formula; symmetry; theory; density of states within about 0.2 eV of the Fermi energy [states/eV per atom]
Hg7Pd; No. 25; DFT-LDA; 0.326